compound; space group; system; theory; surface energy [J/m2]
LiYS2(110); I41/amd; 9.5 Å film; DFT-HSE06; 0.9
K2PtH4; P42/mnm; (100) surface, 8.3 Å film; DFT-r2SCAN; 0.3